Relaxed structures from a DFT study of interstitial C near the interface of nitrided SiO2 on the polar faces of 4H-SiC

They can include metastable forms and reference structures, such as a clean host or a free molecule. Learned potentials proposed many of the starting structures, and made any amorphous part.

A periodic cell (C84H3N13O62Si122, charge +2), relaxed in HSE06:
284
Lattice="11.0972 0 0 -0.4268 11.089 0 -0.4669 -0.38 26.8402" pbc="T T T"
C 7.938 0.665 0.579
C 1.976 2.057 0.722
C 3.223 7.285 0.737
C 10.066 2.911 0.847
C 6.257 6.516 0.786
C 0.136 7.948 0.763
N 4.96 1.371 0.946
C 1.154 5.055 0.896
N 8.325 8.778 0.925
N 5.354 9.553 0.904
N 10.495 10.96 0.938
N 7.049 3.605 0.998
N 4.144 4.281 0.997
N 9.209 5.824 1.029
N 2.4 10.243 0.973
Si 4.966 7.852 1.341
Si 7.052 9.99 1.302
Si 1.528 0.317 1.392
Si 9.678 1.111 1.358
Si 6.636 1.894 1.374
Si 3.714 2.584 1.387
Si 7.991 7.072 1.424
Si 1.936 8.55 1.378
Si 9.989 9.287 1.358
Si 4.092 10.752 1.397
Si 0.709 3.324 1.453
Si 8.725 4.128 1.47
Si 5.792 4.77 1.472
Si 2.892 5.507 1.46
Si -0.206 6.247 1.533
C 9.639 1.124 3.249
C 4.944 7.772 3.238
C 7.085 10.021 3.218
C 1.537 0.377 3.274
C 6.671 1.851 3.261
C 3.67 2.587 3.277
C 0.703 3.328 3.315
C 8.79 4.087 3.327
C 5.813 4.824 3.329
C 2.838 5.56 3.321
C 7.93 7.05 3.297
C 1.947 8.496 3.263
C 10.078 9.239 3.253
C 4.1 10.731 3.276
C -0.164 6.282 3.365
Si 6.236 0.137 3.901
Si 3.247 0.868 3.912
Si 0.259 1.6 3.908
Si 8.366 2.349 3.912
Si 5.387 3.084 3.916
Si 2.413 3.825 3.932
Si 7.515 5.325 3.945
Si 4.541 6.059 3.93
Si 1.551 6.785 3.938
Si 9.642 7.536 3.933
Si 6.656 8.294 3.887
Si 3.666 9.007 3.894
Si 0.679 9.739 3.902
Si 8.793 10.483 3.881
Si 10.507 4.553 3.951
C 6.247 0.138 5.798
C 3.26 0.874 5.802
C 0.27 1.607 5.795
C 8.382 2.351 5.8
C 5.404 3.093 5.801
C 2.418 3.834 5.811
C 10.519 4.567 5.824
C 7.528 5.326 5.821
C 4.551 6.063 5.811
C 1.558 6.792 5.82
C 9.654 7.538 5.813
C 6.665 8.283 5.79
C 3.68 9.006 5.795
C 0.695 9.737 5.793
C 8.804 10.48 5.779
Si 1.552 0.372 6.407
Si 9.661 1.111 6.405
Si 6.679 1.86 6.424
Si 3.7 2.601 6.416
Si 0.709 3.334 6.418
Si 8.804 4.085 6.417
Si 5.824 4.824 6.429
Si 2.848 5.563 6.424
Si -0.158 6.305 6.42
Si 7.949 7.051 6.431
Si 4.966 7.785 6.428
Si 1.979 8.516 6.434
Si 10.087 9.259 6.424
Si 7.099 9.999 6.419
Si 4.114 10.732 6.421
C 1.565 0.37 8.286
C 9.673 1.108 8.284
C 6.691 1.867 8.312
C 3.716 2.609 8.293
C 0.72 3.341 8.299
C 8.81 4.094 8.289
C 5.832 4.827 8.317
C 2.862 5.568 8.301
C -0.152 6.316 8.296
C 7.963 7.051 8.323
C 4.977 7.783 8.32
C 1.987 8.518 8.331
C 10.099 9.265 8.318
C 7.11 9.999 8.313
C 4.124 10.733 8.316
Si -0.133 -0.102 8.937
Si 7.971 0.634 8.935
Si 4.984 1.374 8.932
Si 2.021 2.083 8.882
Si 10.077 2.842 8.864
Si 7.116 3.598 8.933
Si 4.131 4.332 8.941
Si 1.148 5.103 8.884
Si 9.251 5.812 8.931
Si 6.259 6.552 8.945
Si 8.395 8.778 8.945
Si 5.406 9.502 8.946
Si 2.416 10.246 8.947
Si 3.273 7.287 8.951
Si 0.275 8.029 8.95
C 2.041 2.075 10.743
C 10.081 2.842 10.714
C 1.16 5.119 10.746
C -0.115 -0.093 10.849
C 7.984 0.642 10.835
C 4.991 1.382 10.826
C 7.135 3.607 10.829
C 4.146 4.337 10.85
C 9.265 5.813 10.835
C 6.275 6.555 10.846
C 8.407 8.788 10.846
C 5.412 9.497 10.848
C 3.276 7.285 10.86
C 0.273 8.031 10.865
C 2.423 10.249 10.858
Si 0.729 3.343 11.125
Si 9.706 1.151 11.43
Si 6.698 1.883 11.429
Si 3.702 2.609 11.444
Si 8.864 4.073 11.42
Si 7.99 7.058 11.442
Si 4.143 10.748 11.442
Si 1.587 0.406 11.489
Si 5.865 4.831 11.467
Si 2.847 5.549 11.46
Si -0.126 6.287 11.467
Si 4.987 7.764 11.477
Si 1.985 8.522 11.456
Si 10.108 9.286 11.478
Si 7.116 10.013 11.456
C 0.745 3.337 12.85
C 9.736 1.181 13.335
C 6.692 1.899 13.302
C 8.918 4.064 13.338
C 8.011 7.07 13.327
C 1.98 8.531 13.349
C 4.153 10.745 13.333
C 3.692 2.625 13.356
C 5.917 4.844 13.39
C 2.84 5.516 13.396
C -0.114 6.266 13.434
C 4.979 7.738 13.403
C 10.104 9.312 13.415
C 7.116 10.025 13.353
C 1.595 0.43 13.493
Si 6.269 0.183 13.947
Si 0.368 1.853 13.877
Si 8.416 2.376 13.899
Si 2.224 3.748 13.856
Si -0.358 4.387 13.864
Si 7.679 5.332 13.91
Si 3.714 9.022 13.873
Si 3.343 0.905 13.992
Si 5.425 3.135 13.961
Si 4.564 5.98 14.027
Si 1.601 6.779 13.963
Si 9.693 7.575 13.972
Si 6.705 8.28 13.971
Si 0.706 9.77 14.04
Si 8.805 10.574 13.955
C 0.76 3.313 15.163
O 8.407 2.23 15.54
O 8.023 5.422 15.533
H 6.721 8.267 15.455
O 3.543 9.033 15.508
O 3.65 0.972 15.621
O 8.574 10.76 15.605
N 6.324 0.44 15.706
N 5.366 3.11 15.721
O 4.554 5.703 15.677
N 1.711 6.902 15.743
N 9.596 7.69 15.754
N 0.724 9.445 15.829
Si 7.948 0.807 16.182
Si 2.183 8.55 16.191
Si 5.059 1.485 16.28
H 0.746 3.259 16.251
Si 9.085 6.195 16.441
O 10.513 5.36 16.631
Si 5.027 4.501 16.673
Si -0.583 8.757 16.712
Si 0.793 6.14 16.905
O 6.203 5.11 17.619
O 2.555 8.647 17.746
O 8.018 1.004 17.762
O 3.953 4.005 17.817
O 0.159 7.55 17.823
O 4.883 1.561 17.9
O 8.466 6.419 17.894
O 9.817 9.538 17.936
O 1.559 5.745 18.311
Si 6.985 6.18 18.496
O 0.549 0.493 18.648
O 6.259 7.616 18.566
Si 4.024 2.672 18.738
O 2.509 2.161 18.989
Si 7.82 0.443 19.242
Si 1.012 7.006 19.195
Si 2.837 9.141 19.241
O 6.448 10.234 19.196
Si 10.173 10.484 19.2
O 2.446 10.663 19.477
Si 1.847 0.831 19.554
Si 5.894 8.784 19.61
O 4.306 8.884 19.722
O 9.278 0.042 19.783
O 7.254 5.606 19.99
O 1.891 8.033 20.021
O 7.346 1.63 20.212
O 4.65 2.87 20.206
O 9.836 5.971 20.286
C -0.057 6.213 20.534
O -0.243 9.772 20.522
O 8.822 3.713 21.035
Si 8.44 5.262 20.99
O 1.355 0.923 21.104
O 6.414 8.337 21.06
Si 7.803 2.518 21.483
O 0.555 5.865 21.575
Si 5.024 2.619 21.753
Si 0.247 10.7 21.807
O 6.48 3.305 21.998
O 5.297 1.075 22.15
O 7.718 10.241 22.179
O 8.354 6 22.379
Si 6.61 9.113 22.457
O 8.535 1.664 22.619
O 10.548 0.015 22.748
O 3.839 3.158 22.688
O 1.326 9.971 22.754
O 5.26 9.781 23.014
Si 8.994 0.181 23.079
Si 0.993 5.806 23.213
O 1.647 4.369 23.363
Si 5.256 0.17 23.493
O 2.063 6.937 23.521
O 7.157 8.071 23.521
O 6.195 5.613 23.733
Si 7.515 6.525 23.657
O -0.372 6.099 23.93
O 3.736 0.177 23.965
Si 2.996 3.67 23.956
Si 1.998 10.38 24.183
O 8.656 -0.128 24.637
O 4.405 7.304 24.582
O 6.18 0.694 24.718
O 3.932 4.711 24.743
Si 2.833 7.531 24.826
Si 5.065 5.846 24.857
O 2.47 2.556 24.978
O 8.393 6.474 24.984
O 2.429 9.056 24.963
O 1.431 0.145 25.101
O -0.157 2.134 25.232
Si 9.876 6.001 25.319
O 8.205 2.251 25.373
Si 7.59 0.737 25.543
O 9.81 4.403 25.537
Si 1.324 1.648 25.694
Si 9.631 2.837 25.882
O 5.881 5.882 26.228
O 2.457 6.715 26.169
O -0.443 7.122 26.22
H 0.72 4.691 26.647

A periodic cell (C84H3N13O62Si122, charge +1, net moment 1 μB), relaxed in HSE06:
284
Lattice="11.0972 0 0 -0.4268 11.089 0 -0.4669 -0.38 26.8402" pbc="T T T"
C 7.968 0.702 0.577
C 2.007 2.077 0.727
C 0.168 7.962 0.733
C 10.102 2.942 0.838
C 6.308 6.537 0.771
C 1.188 5.074 0.893
N 8.356 8.797 0.926
N 5.392 9.575 0.914
N 10.523 10.979 0.933
N 4.986 1.387 0.951
N 7.075 3.618 0.999
N 4.174 4.295 0.992
N 9.229 5.835 1.039
C 3.318 7.318 0.959
N 2.433 10.26 0.96
Si 9.709 1.138 1.345
Si 1.979 8.557 1.338
Si 10.023 9.302 1.348
Si 7.086 10.014 1.297
Si 1.559 0.333 1.382
Si 6.66 1.911 1.378
Si 3.74 2.602 1.386
Si 2.928 5.534 1.436
Si 8.025 7.087 1.429
Si 5.027 7.875 1.366
Si 4.121 10.766 1.393
Si 0.741 3.345 1.452
Si 8.752 4.145 1.467
Si 5.821 4.79 1.456
Si -0.181 6.261 1.51
C 9.662 1.14 3.242
C 10.101 9.251 3.248
C 7.113 10.038 3.219
C 1.559 0.388 3.269
C 6.69 1.863 3.264
C 3.692 2.599 3.278
C 0.725 3.341 3.315
C 8.81 4.096 3.327
C 5.836 4.839 3.32
C 2.862 5.566 3.317
C 7.958 7.064 3.303
C 4.997 7.79 3.268
C 1.966 8.51 3.252
C 4.121 10.741 3.275
C -0.141 6.294 3.352
Si 6.255 0.147 3.899
Si 3.267 0.877 3.908
Si 0.28 1.612 3.902
Si 8.386 2.359 3.91
Si 5.406 3.098 3.912
Si 2.434 3.836 3.93
Si 10.527 4.566 3.944
Si 7.535 5.337 3.941
Si 4.564 6.072 3.927
Si 1.574 6.795 3.924
Si 9.669 7.546 3.928
Si 6.692 8.309 3.902
Si 3.688 9.013 3.888
Si 0.701 9.748 3.894
Si 8.817 10.497 3.875
C 6.254 0.141 5.798
C 3.269 0.877 5.8
C 0.279 1.61 5.792
C 8.39 2.354 5.799
C 5.411 3.097 5.8
C 2.426 3.836 5.812
C 10.528 4.571 5.819
C 7.536 5.329 5.819
C 4.56 6.066 5.811
C 1.568 6.795 5.813
C 9.667 7.541 5.81
C 6.681 8.289 5.8
C 3.689 9.009 5.792
C 0.705 9.741 5.789
C 8.815 10.485 5.776
Si 1.56 0.373 6.405
Si 9.669 1.114 6.403
Si 6.685 1.863 6.423
Si 3.706 2.602 6.415
Si 0.715 3.336 6.415
Si 8.811 4.087 6.412
Si 5.831 4.826 6.427
Si 2.855 5.566 6.42
Si -0.148 6.307 6.415
Si 7.959 7.053 6.431
Si 4.974 7.788 6.425
Si 1.986 8.517 6.429
Si 10.096 9.262 6.42
Si 7.109 10.005 6.421
Si 4.119 10.732 6.42
C 1.562 0.364 8.285
C 9.668 1.104 8.282
C 6.684 1.863 8.313
C 3.712 2.601 8.294
C 0.715 3.335 8.298
C 8.805 4.088 8.284
C 5.827 4.821 8.315
C 2.856 5.563 8.298
C -0.155 6.309 8.292
C 7.96 7.045 8.321
C 4.971 7.779 8.317
C 1.983 8.512 8.327
C 10.097 9.261 8.313
C 7.105 9.997 8.313
C 4.118 10.727 8.318
Si -0.138 -0.105 8.935
Si 7.965 0.63 8.935
Si 4.976 1.366 8.937
Si 2.014 2.076 8.885
Si 10.07 2.837 8.865
Si 7.109 3.592 8.933
Si 4.122 4.324 8.94
Si 1.142 5.094 8.883
Si 9.244 5.803 8.927
Si 6.249 6.546 8.941
Si 0.269 8.023 8.946
Si 8.39 8.773 8.939
Si 5.398 9.495 8.947
Si 3.266 7.28 8.951
Si 2.408 10.237 8.951
C 2.023 2.06 10.749
C 10.061 2.832 10.716
C 1.142 5.102 10.744
C -0.132 -0.101 10.844
C 7.967 0.631 10.834
C 4.971 1.362 10.834
C 7.115 3.594 10.829
C 4.122 4.321 10.845
C 9.245 5.796 10.828
C 6.25 6.541 10.837
C 8.392 8.777 10.834
C 5.392 9.481 10.848
C 3.256 7.269 10.86
C 0.255 8.015 10.857
C 2.401 10.229 10.864
Si 0.709 3.329 11.132
Si 9.686 1.14 11.433
Si 6.678 1.87 11.434
Si 8.841 4.06 11.429
Si 7.966 7.045 11.422
Si 7.098 9.998 11.448
Si 1.566 0.389 11.499
Si 3.682 2.594 11.451
Si 5.835 4.815 11.459
Si 2.825 5.533 11.465
Si -0.149 6.27 11.46
Si 4.963 7.747 11.483
Si 1.962 8.497 11.467
Si 10.093 9.276 11.467
Si 4.119 10.723 11.454
C 0.711 3.318 12.858
C 9.706 1.165 13.337
C 6.661 1.879 13.305
C 7.973 7.051 13.292
C 7.09 10.004 13.338
C 4.114 10.705 13.348
C 3.663 2.604 13.363
C 8.876 4.047 13.357
C 5.867 4.82 13.37
C 2.805 5.491 13.399
C -0.158 6.242 13.41
C 4.945 7.713 13.41
C 1.943 8.486 13.36
C 10.083 9.3 13.388
C 1.565 0.403 13.507
Si 6.236 0.155 13.933
Si 0.337 1.834 13.886
Si 8.383 2.351 13.918
Si 2.192 3.727 13.864
Si -0.397 4.372 13.875
Si 7.612 5.319 13.884
Si 9.654 7.565 13.928
Si 3.667 8.977 13.91
Si 8.78 10.549 13.942
Si 3.313 0.881 13.998
Si 5.397 3.118 13.976
Si 4.526 5.951 14.04
Si 1.542 6.726 13.983
Si 6.675 8.26 13.958
Si 0.682 9.728 14.062
C 0.729 3.304 15.17
H 6.699 8.253 15.44
O 7.81 5.454 15.513
O 3.46 8.914 15.542
O 3.626 0.959 15.62
O 8.374 2.178 15.558
O 8.546 10.719 15.588
N 6.289 0.399 15.677
N 5.361 3.096 15.741
O 4.511 5.655 15.685
N 9.491 7.724 15.67
N 1.579 6.77 15.769
N 0.687 9.358 15.838
Si 7.907 0.743 16.179
Si 2.105 8.396 16.235
Si 5.047 1.455 16.27
H 0.719 3.254 16.26
Si 8.892 6.271 16.365
O 10.259 5.343 16.504
Si 4.991 4.48 16.723
Si 10.43 8.714 16.698
Si 0.563 6.056 16.913
O 6.081 5.179 17.722
O 8.236 6.693 17.749
O 7.909 0.855 17.758
O 3.907 3.903 17.829
O -0.081 7.451 17.762
O 2.475 8.348 17.78
O 4.893 1.489 17.884
O 9.805 9.552 17.909
O 1.06 5.536 18.386
Si 6.86 6.338 18.523
Si 3.968 2.541 18.72
O 5.986 7.693 18.673
O 0.217 0.626 18.794
O 2.474 1.948 18.879
Si 9.973 10.452 19.241
Si 7.585 0.373 19.252
Si 0.35 6.714 19.301
Si 2.434 8.845 19.298
O 2.006 10.391 19.323
O 5.97 10.352 19.287
Si 1.67 0.729 19.516
Si 5.51 8.846 19.709
O 8.514 10.77 19.756
O 7.445 5.835 19.934
O 3.907 8.749 19.907
O 1.354 7.778 19.975
O 7.414 1.716 20.121
O 10.175 6.185 20.126
O 4.569 2.695 20.199
O -0.404 9.817 20.577
C 3.179 5.499 20.682
O 8.898 3.884 20.846
Si 8.786 5.504 20.766
O 4.263 5.773 20.781
O 1.378 0.884 21.109
O 6.159 8.493 21.13
Si 7.878 2.702 21.328
Si 5.089 2.568 21.72
O 6.491 3.377 21.84
Si 0.174 10.725 21.826
O 5.438 1.053 22.183
O 8.565 6.118 22.226
O 7.566 10.44 22.164
O 8.587 1.854 22.508
Si 6.573 9.222 22.495
O 10.483 0.106 22.745
O 3.926 3.068 22.703
O 1.239 9.995 22.79
Si 8.926 0.351 23.014
O 2.226 7.127 22.985
O 5.286 9.802 23.273
O 1.871 4.477 23.374
O 7.322 8.154 23.394
Si 7.679 6.6 23.481
Si 5.267 0.232 23.569
O 6.341 5.715 23.658
Si 1.387 5.95 23.775
O -0.194 6.108 23.841
O 3.707 0.245 23.904
Si 3.147 3.663 23.971
Si 2 10.408 24.164
Si 2.896 7.574 24.436
O 8.596 0.017 24.575
O 4.456 7.272 24.58
O 4.2 4.617 24.737
O 6.122 0.846 24.811
Si 5.225 5.856 24.815
O 8.525 6.526 24.832
O 2.516 9.056 24.87
O 2.531 2.59 25.003
O 1.476 0.161 25.142
O -0.11 2.175 25.234
Si 9.992 6.054 25.2
O 2.044 6.406 25.225
O 8.229 2.353 25.384
Si 7.58 0.849 25.548
O 9.891 4.468 25.526
Si 1.372 1.682 25.695
Si 9.681 2.905 25.869
O 6.004 5.958 26.21
O -0.433 7.169 26.19
H 0.75 4.706 26.645

A periodic cell (C84H3N13O62Si122, charge +1, net moment 1 μB), relaxed in HSE06:
284
Lattice="11.0972 0 0 -0.4268 11.089 0 -0.4669 -0.38 26.8402" pbc="T T T"
C 7.942 0.668 0.574
C 1.98 2.051 0.733
C 3.219 7.275 0.724
C 0.13 7.944 0.748
C 10.072 2.914 0.844
C 6.258 6.514 0.779
C 1.157 5.052 0.899
N 8.325 8.778 0.924
N 5.354 9.555 0.903
N 10.497 10.96 0.94
N 4.962 1.371 0.95
N 7.05 3.604 0.999
N 4.145 4.279 1.004
N 9.204 5.819 1.037
N 2.403 10.244 0.975
Si 4.963 7.849 1.325
Si 7.053 9.992 1.294
Si 1.531 0.316 1.393
Si 9.681 1.115 1.351
Si 6.639 1.893 1.369
Si 3.715 2.582 1.387
Si 7.99 7.069 1.418
Si 1.935 8.546 1.362
Si 9.99 9.285 1.351
Si 4.093 10.753 1.393
Si 0.713 3.322 1.452
Si 8.727 4.127 1.466
Si 5.793 4.77 1.468
Si 2.892 5.505 1.461
Si -0.209 6.244 1.52
C 9.64 1.126 3.247
C 4.943 7.772 3.23
C 10.078 9.239 3.25
C 7.086 10.023 3.215
C 1.537 0.376 3.277
C 6.672 1.852 3.26
C 3.672 2.587 3.28
C 0.704 3.329 3.316
C 8.79 4.085 3.327
C 5.814 4.824 3.328
C 2.839 5.559 3.323
C 7.93 7.051 3.295
C 1.946 8.495 3.255
C 4.1 10.732 3.276
C -0.165 6.282 3.359
Si 6.237 0.138 3.898
Si 3.248 0.868 3.911
Si 0.26 1.601 3.907
Si 8.367 2.35 3.91
Si 5.388 3.085 3.914
Si 2.414 3.825 3.932
Si 10.508 4.555 3.947
Si 7.516 5.326 3.942
Si 4.542 6.06 3.927
Si 1.55 6.785 3.932
Si 9.642 7.536 3.928
Si 6.655 8.295 3.881
Si 3.665 9.006 3.887
Si 0.679 9.737 3.898
Si 8.793 10.484 3.877
C 6.247 0.141 5.796
C 3.26 0.876 5.802
C 0.27 1.61 5.795
C 8.383 2.354 5.8
C 5.404 3.095 5.801
C 2.418 3.837 5.812
C 10.519 4.57 5.822
C 7.528 5.329 5.819
C 4.551 6.066 5.81
C 1.558 6.795 5.817
C 9.654 7.54 5.811
C 6.664 8.285 5.787
C 3.679 9.008 5.791
C 0.695 9.739 5.791
C 8.804 10.483 5.776
Si 1.552 0.374 6.406
Si 9.661 1.113 6.404
Si 6.68 1.863 6.423
Si 3.7 2.604 6.416
Si 0.708 3.338 6.417
Si 8.805 4.088 6.416
Si 5.824 4.827 6.428
Si 2.848 5.567 6.422
Si -0.158 6.308 6.418
Si 7.948 7.054 6.429
Si 4.966 7.788 6.426
Si 1.978 8.518 6.432
Si 10.087 9.262 6.422
Si 7.099 10.002 6.417
Si 4.113 10.734 6.419
C 1.564 0.374 8.285
C 9.672 1.112 8.283
C 6.69 1.872 8.311
C 3.715 2.614 8.292
C 0.719 3.347 8.298
C 8.81 4.1 8.288
C 5.831 4.832 8.316
C 2.861 5.573 8.3
C -0.152 6.321 8.295
C 7.963 7.056 8.322
C 4.976 7.787 8.319
C 1.986 8.523 8.329
C 10.099 9.27 8.316
C 7.109 10.004 8.31
C 4.123 10.738 8.314
Si -0.134 -0.097 8.938
Si 7.97 0.639 8.935
Si 4.983 1.38 8.931
Si 2.019 2.088 8.882
Si 10.076 2.847 8.864
Si 7.115 3.603 8.934
Si 4.13 4.338 8.944
Si 1.147 5.109 8.886
Si 9.251 5.818 8.934
Si 6.259 6.557 8.947
Si 8.394 8.783 8.946
Si 5.405 9.507 8.945
Si 2.415 10.251 8.947
Si 3.272 7.292 8.953
Si 0.273 8.034 8.952
C 2.039 2.083 10.742
C 10.08 2.848 10.713
C 1.159 5.128 10.748
C -0.117 -0.087 10.848
C 7.983 0.648 10.833
C 4.989 1.39 10.822
C 7.134 3.614 10.828
C 9.266 5.82 10.838
C 6.276 6.562 10.846
C 8.405 8.795 10.846
C 5.41 9.503 10.846
C 4.145 4.346 10.852
C 3.274 7.292 10.86
C 0.27 8.038 10.865
C 2.421 10.255 10.855
Si 0.727 3.351 11.127
Si 9.704 1.158 11.432
Si 6.696 1.89 11.429
Si 3.699 2.617 11.445
Si 8.864 4.08 11.422
Si 7.99 7.066 11.448
Si 4.141 10.756 11.44
Si 1.585 0.413 11.491
Si 5.867 4.838 11.473
Si 2.845 5.558 11.469
Si -0.126 6.295 11.479
Si 4.986 7.77 11.479
Si 1.981 8.529 11.459
Si 10.105 9.293 11.484
Si 7.114 10.019 11.458
C 0.742 3.348 12.852
C 9.732 1.19 13.334
C 6.689 1.907 13.298
C 8.918 4.071 13.333
C 8.012 7.081 13.331
C 1.975 8.54 13.345
C 4.15 10.755 13.324
C 3.688 2.634 13.352
C 5.92 4.853 13.394
C 2.837 5.527 13.404
C -0.113 6.278 13.444
C 4.977 7.746 13.4
C 10.099 9.324 13.415
C 7.112 10.034 13.352
C 1.591 0.439 13.486
Si 6.263 0.193 13.947
Si 0.365 1.862 13.878
Si 8.413 2.385 13.899
Si 2.22 3.757 13.861
Si -0.359 4.397 13.873
Si 7.689 5.342 13.92
Si 3.71 9.031 13.866
Si 3.338 0.913 13.988
Si 5.422 3.143 13.962
Si 4.564 5.987 14.034
Si 1.601 6.795 13.991
Si 9.694 7.589 13.991
Si 6.702 8.288 13.973
Si 0.701 9.779 14.05
Si 8.799 10.585 13.962
C 0.753 3.314 15.164
O 8.396 2.244 15.537
O 8.07 5.429 15.529
H 6.714 8.277 15.456
O 3.545 9.056 15.492
O 3.64 0.978 15.614
O 8.558 10.781 15.605
N 6.312 0.451 15.701
N 5.353 3.113 15.714
O 4.559 5.71 15.678
N 1.722 6.94 15.76
N 9.602 7.716 15.763
N 0.72 9.47 15.826
Si 7.933 0.825 16.189
Si 2.189 8.592 16.204
Si 5.046 1.492 16.282
H 0.739 3.268 16.252
Si 9.112 6.215 16.46
O 10.551 5.405 16.644
Si 5.035 4.505 16.675
Si -0.57 8.77 16.744
Si 0.819 6.206 16.967
O 6.241 5.084 17.584
O 2.58 8.77 17.733
O 7.981 1.038 17.765
O 3.966 4.02 17.823
O 0.175 7.6 17.845
O 4.87 1.572 17.897
O 8.454 6.453 17.887
O 9.807 9.579 17.936
O 1.596 5.817 18.341
Si 6.993 6.147 18.508
O 0.568 0.508 18.634
O 6.209 7.555 18.571
Si 4.012 2.685 18.743
O 2.492 2.188 18.961
O 6.538 10.165 19.137
Si 7.814 0.433 19.238
Si 10.179 10.52 19.202
Si 0.968 7.004 19.315
Si 2.844 9.182 19.251
O 2.458 10.706 19.521
Si 1.847 0.861 19.558
Si 5.903 8.76 19.592
O 4.33 8.96 19.707
O 9.296 0.122 19.769
O 7.25 5.538 19.976
O 1.928 8.068 20.01
O 7.251 1.546 20.244
O 4.617 2.852 20.22
O 9.834 5.823 20.215
O -0.245 9.826 20.53
C -0.092 6.318 20.606
Si 8.509 5.209 20.926
O 8.755 3.623 21.013
O 6.413 8.321 21.046
O 1.348 0.975 21.104
Si 7.737 2.47 21.489
O 0.617 5.631 21.534
Si 4.955 2.594 21.777
Si 0.257 10.745 21.81
O 6.418 3.234 22.044
O 5.16 1.04 22.18
O 7.811 10.158 22.17
O 8.346 5.893 22.355
Si 6.658 9.074 22.444
O 8.462 1.604 22.627
O 3.775 3.178 22.689
O 1.347 10.018 22.746
O 10.572 0.064 22.773
O 5.34 9.786 23.025
Si 9.006 0.153 23.075
Si 0.975 5.759 23.117
Si 5.256 0.14 23.52
O 1.584 4.332 23.518
O 2.097 6.854 23.475
O 7.172 8.005 23.493
Si 7.527 6.453 23.613
O 6.177 5.586 23.73
O -0.357 6.15 23.89
Si 2.972 3.664 23.996
O 3.778 0.046 24.097
Si 1.981 10.327 24.213
O 8.657 -0.147 24.638
O 4.384 7.294 24.616
O 6.193 0.722 24.714
O 3.942 4.685 24.775
Si 2.791 7.458 24.802
Si 5.062 5.836 24.857
O 2.526 2.498 25.011
O 8.393 6.416 24.957
O 2.299 8.959 24.969
O 1.428 0.114 25.131
O -0.132 2.126 25.243
Si 9.903 6.009 25.259
O 8.235 2.253 25.368
Si 7.605 0.745 25.527
O 9.863 4.412 25.537
Si 1.344 1.626 25.7
Si 9.659 2.849 25.873
O 5.893 5.872 26.227
O 2.441 6.655 26.17
O -0.457 7.128 26.208
H 0.726 4.689 26.65
